{"compound": "Cu2BaGeS4", "space_group": "P3121", "experiment": "Cu2BaGeS4 (trigonal): density 4.43 g/cm³ (calculated from X-ray cell)", "method": "r²SCAN+rVV10", "density [g/cm³]": 4.53, "energy above competing phases [meV/atom]": -1, "cohesive energy [eV/atom]": 4.33}
{"compound": "CdSe2O5", "space_group": "C2/c", "experiment": "CdSe2O5 (phase not stated): formation enthalpy -828 kJ/mol (298 K)", "method": "HSE", "formation energy [eV/atom]": -0.9}
{"compound": "Ba4VN4", "space_group": "P-1", "method": "HSE", "calculated least direct gap [eV]": 0.52}
{"compound": "(100) Sn2Na2Se5 surface", "space_group": "Pbca", "method": "r²SCAN", "ionization potential [eV]": 5.5}
{"compound": "Au4In3Sn", "space_group": "Pmm2", "system": "(111) surface", "method": "r²SCAN+rVV10", "surface energy [J/m2]": 0.8}
{"compound": "Bi4CuLa2", "space_group": "P-4m2", "method": "r²SCAN", "formation energy [eV/atom]": -0.7}
{"compound": "GeSiO4", "space_group": "I-4", "method": "r²SCAN", "density [g/cm³]": 2.99, "energy above competing phases [meV/atom]": 58, "cohesive energy [eV/atom]": 5.65}
{"compound": "NiRuSe4", "space_group": "P21/c", "method": "r²SCAN", "magnetic moment [μB/atom]": 0.0}